Computed values

Formula	Method	Remark	Activation energy for adatom hopping along the easiest direction [eV]
isolated Ti adatom on Rh(111) under 1.5% biaxial tensile strain	r²SCAN+rVV10	not checked against measurements; the slab's magnetism may be an artefact	0.319